crystal	space group	system	theory	net magnetic moment [μB/atom]
NiPtFe₂ (110)	Pmmm	film thickness 4.2 Å	DFT-PBE	1.8